Within HSE06 hybrid DFT, the (0001) La2CF2 surface (P-3m1) (F-terminated, with La beneath, from the bulk band edges) is found to have an ionization potential of 3.8 eV.

The (111) facet of lithium sulfocyanate (LiSCN) (Pnma) (terminated by half a plane of N, with C beneath, from the bulk band edges) was studied in r2SCAN meta-GGA, where its ionization potential equals 6.2 eV.

Experiment gives Cu2O (Pn-3m) an ionisation energy of 5.15 eV (photoemission threshold). The (110) facet of red copper oxide (Cu2O) (Cmcm) (Cu-terminated, with O beneath, from the bulk band edges) was studied in HSE06 hybrid DFT, where its ionization potential equals 6.6 eV.

The (001) facet of caesium tetraiodomercurate (Cs2HgI4) (P21/m) (Cs-terminated, with I beneath, from the bulk band edges) was studied in HSE06 hybrid DFT, where its ionization potential equals 5.6 eV.

Within r2SCAN meta-GGA, the (110) facet of SrLaO2(O2) (Cm) (Sr-terminated, with O beneath, from the bulk band edges) is found to have an ionization potential of 3.1 eV.

The (11-20) facet of nowackiite (Cu6Zn3As4S12) (CuS-terminated, with ZnS beneath, from the bulk band edges) was studied in HSE06 hybrid DFT, where its ionization potential equals 5.2 eV.

Within HSE06 hybrid DFT, the (010) MnGa2TeO8 surface (Cmmm) (terminated by 2 O, with MnGa2TeO4 beneath, from the bulk band edges) is found to have an ionization potential of 8.8 eV.

Within r2SCAN meta-GGA, the (001) Ag5Hg4P8Cl5 surface (C2/m) (terminated by half a plane of Ag, with 2 Cl beneath, from the bulk band edges) is found to have an ionization potential of 6.3 eV.

the (100) Ag2HgSnSe2S2 surface (C2) (Ag-terminated, with Se beneath, from the bulk band edges) was studied in r2SCAN+rVV10, where its ionization potential equals 5.3 eV.

Within r2SCAN+rVV10, the (012) SbAsSe3 surface (P21/m) (Se-terminated, with Se and Sb beneath, from the bulk band edges) is found to have an ionization potential of 5.2 eV.

The (100) facet of Ag3(NO3)2(N3) (Cmc21) (O-terminated, with NO beneath, from the bulk band edges) was studied in r2SCAN meta-GGA, where its ionization potential equals 7.4 eV.

Within r2SCAN meta-GGA, the (101) facet of zirconium monosulfide (ZrS) (I41md) (S-terminated, with Zr beneath, from the bulk band edges) is found to have an ionization potential of 4.0 eV.

Within HSE06 hybrid DFT, the (100) ZnBe3Se4 surface (P-43m) (terminated by half a plane of Be, with 2 Se beneath, from the bulk band edges) is found to have an ionization potential of 6.1 eV.

The (100) facet of zinc metaborate (ZnB2O4) (C2/c) (B-terminated, with 2 O beneath, from the bulk band edges) was studied in r2SCAN meta-GGA, where its ionization potential equals 7.0 eV.

Within r2SCAN meta-GGA, the (0001) BaMg2FeH8 surface (P-3m1) (terminated by 3 H, with Mg beneath, from the bulk band edges) is found to have an ionization potential of 4.4 eV.

Within HSE06 hybrid DFT, the (110) ordered GaAs0.75P0.25 surface (P-43m) (Ga2As2-terminated, with Ga2AsP beneath, from the bulk band edges) is found to have an ionization potential of 5.4 eV.

Within r2SCAN meta-GGA, the (110) CsBeAsO4 surface (Pna21) (terminated by half a plane of O, with 2 Cs beneath, from the bulk band edges) is found to have an ionization potential of 6.3 eV.

the (100) Rb2AgCl3 surface (Pnma) (Rb-terminated, with Cl (out of AgCl), Rb, Cl, Ag (out of AgCl) and Cl beneath, from the bulk band edges) was studied in HSE06 hybrid DFT, where its ionization potential equals 5.1 eV.

Within HSE06 hybrid DFT, the (10-11) V2Fe3Ge2 surface (R3m) (terminated by half a plane of Ge, with V beneath, from the bulk band edges) is found to have an ionization potential of 4.6 eV.

Within r2SCAN meta-GGA, the (10-10) K3Ta3O6(BO3)2 surface (P-62m) (terminated by half a plane of O, with K beneath, from the bulk band edges) is found to have an ionization potential of 7.3 eV.

the (10-11) Na4CdP2 surface (R-3m) (Na-terminated, with Na and P beneath, from the bulk band edges) was studied in HSE06 hybrid DFT, where its ionization potential equals 3.1 eV.

the (111) C12H8Hg2I4N6 surface (P-1) (terminated by 2 H, with H, C2N2 (out of C2N2I) and CN beneath, from the bulk band edges) was studied in HSE06 hybrid DFT, where its ionization potential equals 6.2 eV.

Within r2SCAN meta-GGA, the (10-10) hexagonal trilithium phosphide surface (P63/mmc) (terminated by half a plane of Li, with Li2P beneath, from the bulk band edges) is found to have an ionization potential of 3.1 eV.

Within HSE06 hybrid DFT, the (101) Ag2InGaTe4 surface (I-4) (Ag-terminated, with Te and Ag beneath, from the bulk band edges) is found to have an ionization potential of 5.3 eV.